crystal & space group & system & functional & result & measured \\
\hline
In$_{3}$Li & Pm$\bar{3}$m & - & LDA & wavenumber of the lowest-lying optical phonon at the Brillouin zone centre (negative if imaginary) 63.14 cm^-1 & - \\
SrRu2As2 & I4/mmm & - & PBEsol & wavenumber of the lowest-lying optical phonon at the Brillouin zone centre (negative if imaginary) 102.9 cm^-1 & - \\
MgFeO2 & P4/mmm & - & SevenNet-l3i5 (machine-learned potential) & wavenumber of the lowest-lying optical phonon at the Brillouin zone centre (negative if imaginary) -254.2 cm^-1 & - \\
Al$_{2}$CuIr & P4mm & - & PET-OMat-S (machine-learned potential) & wavenumber of the lowest-lying optical phonon at the Brillouin zone centre (negative if imaginary) 124.1 cm^-1 & - \\
Pb$_{4}$TeSe$_{3}$ & Pm$\bar{3}$m & -3.6% uniaxial deformation along [111] & GFN1-xTB (tight binding) & wavenumber of the lowest-lying optical phonon at the Brillouin zone centre (negative if imaginary) -70.18 cm^-1 & - \\
4H-SiC & - & - & PET-OMat-S (machine-learned potential) & wavenumber of the lowest-lying optical phonon at the Brillouin zone centre (negative if imaginary) 191.4 cm^-1 & - \\
HgCdTe$_{2}$ & P$\bar{4}$m2 & (100) plane strained biaxially by +2% & PBEsol & wavenumber of the lowest-lying optical phonon at the Brillouin zone centre (negative if imaginary) 24.52 cm^-1 & - \\
SnCdS2 & P4/mmm & - & r2SCAN & wavenumber of the lowest-lying optical phonon at the Brillouin zone centre (negative if imaginary) 40.74 cm^-1 & - \\
trigonal Se & P3$_{2}$21 & -2.25% axial strain along [11$\bar{2}$0] at fixed cross-section & PBE+D3(BJ) & wavenumber of the lowest-lying optical phonon at the Brillouin zone centre (negative if imaginary) 129.8 cm^-1 & - \\
TiZrO$_{4}$ & P2$_{1}$2$_{1}$2 & (010) plane strained biaxially by -1% & PBE & wavenumber of the lowest-lying optical phonon at the Brillouin zone centre (negative if imaginary) 91.63 cm^-1; average electronic part of the relative permittivity 6.247; static refractive index n(0) averaged over directions 2.499 & TiZrO4 (Pbcn): refractive index = 2.2 (film, at 500 nm) \\
RuGe & Pm$\bar{3}$m & +2.4% axial strain along [001] at fixed cross-section & PET-OMat-S (machine-learned potential) & wavenumber of the lowest-lying optical phonon at the Brillouin zone centre (negative if imaginary) 141.7 cm^-1 & - \\
AlGaN$_{2}$ & R3m & - & PBEsol & wavenumber of the lowest-lying optical phonon at the Brillouin zone centre (negative if imaginary) 175.4 cm^-1 & - \\
W3PtS2Se6 & P3m1 & - & GFN1-xTB (tight binding) & wavenumber of the lowest-lying optical phonon at the Brillouin zone centre (negative if imaginary) -38.44 cm^-1 & - \\
WV$_{3}$ & Fm$\bar{3}$m & - & SevenNet-0 (machine-learned potential) & wavenumber of the lowest-lying optical phonon at the Brillouin zone centre (negative if imaginary) 130.3 cm^-1 & - \\
anatase TiO$_{2}$ & - & at 12 gigapascals & PBE & wavenumber of the lowest-lying optical phonon at the Brillouin zone centre (negative if imaginary) 149.0 cm^-1; average electronic part of the relative permittivity 6.681; static refractive index n(0) averaged over directions 2.585; optical anisotropy Δn (n$_{e}$ − n$_{o}$) -0.135 & TiO2 (anatase, I41/amd) at ambient pressure: electronic permittivity = 6.25 (at 600 nm), refractive index = 2.52 (powder, pigment), size of the birefringence = 0.073 (at 589 nm) \\
wurtzite ZnO & P63mc & +2.4% uniaxial strain along [0001], other dimensions held & r2SCAN & wavenumber of the lowest-lying optical phonon at the Brillouin zone centre (negative if imaginary) 94.21 cm^-1 & - \\
Ti$_{2}$PbSrO$_{6}$ & Pmm2 & +1.5% shear deformation between [001] and [100] & PBEsol & wavenumber of the lowest-lying optical phonon at the Brillouin zone centre (negative if imaginary) 61.81 cm^-1; average electronic part of the relative permittivity 6.598; static refractive index n(0) averaged over directions 2.569 & Pb0.5Sr0.5TiO3 (alloy): refractive index = 2.27 (film, at 532 nm) \\
LuKS$_{2}$ & R$\bar{3}$m & at 1 gigapascals & PBE & wavenumber of the lowest-lying optical phonon at the Brillouin zone centre (negative if imaginary) 98.74 cm^-1 & - \\
LiInO & P4/mmm & at 7.5 gigapascals & PBEsol & wavenumber of the lowest-lying optical phonon at the Brillouin zone centre (negative if imaginary) 74.61 cm^-1 & - \\
ZrOS & I$\bar{4}$m2 & - & SevenNet-0 (machine-learned potential) & wavenumber of the lowest-lying optical phonon at the Brillouin zone centre (negative if imaginary) -283.9 cm^-1 & - \\
ZrNbN2 & P4/mmm & -1.2% biaxial strain in the (110) plane & SevenNet-l3i5 (machine-learned potential) & wavenumber of the lowest-lying optical phonon at the Brillouin zone centre (negative if imaginary) 113.5 cm^-1 & - \\
CuNiCo & Fmm2 & - & PET-OMat-S (machine-learned potential) & wavenumber of the lowest-lying optical phonon at the Brillouin zone centre (negative if imaginary) -109.5 cm^-1 & - \\
MgHfO3 & Cm & - & SevenNet-l3i5 (machine-learned potential) & wavenumber of the lowest-lying optical phonon at the Brillouin zone centre (negative if imaginary) 64.82 cm^-1 & - \\
Ta$_{2}$La$_{3}$N$_{3}$O$_{4}$ & I$\bar{4}$m2 & - & PET-OMAD-S (machine-learned potential) & wavenumber of the lowest-lying optical phonon at the Brillouin zone centre (negative if imaginary) -40.98 cm^-1 & - \\